Calculated properties

* amorphous In-Ga-Zn oxide (In:Ga:Zn = 4:1:1), O atom (bonded to 3 In and 1 Zn at 2.06 to 2.24 Å), defect-free, quenched sample 7: r2SCAN with semicore states (remark: such values missed their lab check; a learned potential made the glass) quadrupole coupling C_Q of ¹⁷O -2.88 MHz
* gaseous Zn(allyl), name: (allyl)zinc: binary-encounter-Bethe (BEB) theory on G0W0 levels//ωB97X-D3(BJ) (remark: not checked against measurements) electron energy at the peak of the ionization cross section 72 eV
* inward diffusion of F at the N-terminated ε-TaN(10-11) surface, F coverage 4.8 nm⁻² (4 per cell), least strongly bound atom, lowest-energy subsurface site at depth ≤ 2.15 Å → lowest-energy site at depth 2.15–4.3 Å, others stay on the surface: RPBE on rescaled rev-vdW-DF2 geometries (remark: not checked against measurements; metastable, as a structure with a displaced host atom lies lower; the saddle leads to a state with a displaced host atom; not the effective barrier, as the route passes a lower minimum that would trap the atom) energy of the saddle point relative to the starting site (without zero-point energy) 0.41 eV
* gas-phase reaction SiF4 + PH3 → PH2SiF3 + HF: PBE0-D3(BJ)//ωB97X-D3(BJ) reaction enthalpy at 298 K 115.9 kJ/mol
* N2H4* dissociation to NH2NH* and H* on Rh(111) with 1.9 preadsorbed methylcyclopentadienyl groups per nm², surface cell area 1.57 nm²: harmonic transition-state theory on r2SCAN+rVV10//rev-vdW-DF2 (remark: the same calculation in rev-vdW-DF2 missed its lab check on clean surfaces' barriers; any barrier to entering the layer is left out; the slab's lower magnetic state isn't used) log10 of the reaction probability per collision from the gas (300 °C, if the layer doesn't block it) 0.0
* α-aluminum oxide [R-3c], Ru_i center, charge +1, spin 1/2, about Ci symmetry, nucleus: Al with 6 O at 1.84 to 2.05 Å, 2.84 Å from the atom with the most spin, mean of 2 alike: PBEsol on HSE06 geometries (remark: the isotropic part lacks core polarization) isotropic ²⁷Al hyperfine coupling a -2.94 MHz, axial ²⁷Al hyperfine coupling b (A∥ = a + 2b) 0.72 MHz
* the reaction H2* + Cl* → HCl* + H* on Al-terminated Ni2Al3(10-11): optB88-vdW//rev-vdW-DF2 (remark: the same calculation in rev-vdW-DF2 missed its lab check; the top lies below the separated reactants or products) activation barrier from the separately adsorbed reactants 1.43 eV
* fluorite calcium fluoride, Pt_i migration, path: the lowest for long-range travel, charge 0: DFT-r2SCAN (remark: a rival form or path lies close; not checked against measurements) migration barrier at a hydrostatic volume change of -1.5% 0.781 eV, migration barrier at a hydrostatic volume change of +1.5% 0.797 eV, migration barrier at +2% biaxial strain in the (001) plane in the most favourable orientation 0.782 eV, migration barrier at -1% strain under uniaxial stress along [110] in the most favourable orientation 0.843 eV, migration barrier at +1% strain under uniaxial stress along [110] in the most favourable orientation 0.858 eV